DFT results

crystal  space group  functional  result
trigonal RhNiCu  P3m1  HSE06 hybrid DFT  calculated energy gap 0.0 eV
MgHg2Zn2Te5  R3m  r2SCAN+D3(BJ)-ATM  conduction-band effective mass 0.07 m₀